Calculated properties

At the RPBE level, O transport along the coincidence interface of Cu(111) with β-Si3N4(0001) (matched at 9:1 surface cells, rotated by 0°, Si3N4 strained by -0.3% and -0.3%) (remark: the same calculation in r2SCAN missed its lab check; an idealized interface) shows an energy penalty for substitutional occupancy by O relative to its most stable state there of 0.24 eV and an interstitial O energy relative to the most stable O site there of 0.00 eV.